Calculated properties

- monoclinic ZrO2(11-1) deposited on cubic SiC2N4(100): r2SCAN+rVV10 with HSE06 band edges valence band offset ΔEv (positive if lower in SiC2N4) 0.02 eV, conduction band offset ΔEc (positive if lower in SiC2N4) -0.34 eV
- interface between Sc3In and GaN(000-1): r2SCAN with HSE06 band edges (remark: this method failed its lab check) Ec − EF at the interface 1.83 eV, EF − Ev at the interface 1.32 eV
- hexagonal YB2(10-11) contact to cubic Ag2O(110): r2SCAN+rVV10 with HSE06 band edges (remark: this method failed a lab check: a barrier's change between two metals on one substrate) Ec − EF at the interface 0.08 eV, EF − Ev at the interface 0.95 eV
- orthorhombic Sr3As4(110)/hexagonal InN(11-20) interface: r2SCAN+rVV10 work of separation (WoS) 1.38 J/m², minimum atom–atom distance between film and substrate 1.94 Å, interface dipole (ID) -0.90 eV
- zircon-type HfSiO4(101)/cubic LaAlO3(110) interface: r2SCAN+rVV10 work of separation (WoS) 1.74 J/m², minimum atom–atom distance between film and substrate 2.02 Å, interface dipole (ID) -0.66 eV
- GaN with an a-Ti0.6Sn0.4O2 overlayer: r2SCAN with hybrid band edges (remark: a learned potential made the glass) valence-band offset ΔEv (hole barrier) 1.175 eV
- Mo(110) on HfO2(101) (tetragonal zirconia structure): r2SCAN+rVV10 with HSE06 band edges Ec − EF at the interface 2.03 eV
- Sb substituting for Si at the Si(001)/SiO2 interface (dimer-containing model), impurity sheet density 1.69×10¹⁴ cm⁻²: HSE06 (remark: a nearly equal site gives another shift; an idealized interface; this method failed its lab check) ΔE_seg (bulk Si → interface) 0.01 eV
- CrPt gate on a-ZrO2: r2SCAN (remark: a learned potential made the glass) work function Φ of the detached electrode 4.374 eV, unrelaxed work of adhesion 2.618 J/m²
- cubic GaAs(110) deposited on monoclinic HgCdO2(11-1): r2SCAN+rVV10 with HSE06 band edges valence band offset ΔEv (positive if lower in HgCdO2) 1.41 eV, conduction band offset ΔEc (positive if lower in HgCdO2) 0.86 eV
- interface between AuCu3 and β-Ga2O3(001): r2SCAN interfacial energy 1.89 J/m²
- cubic Ge(110) deposited on cubic AlP(110): HSE06 valence band offset ΔEv (positive if lower in AlP) 1.79 eV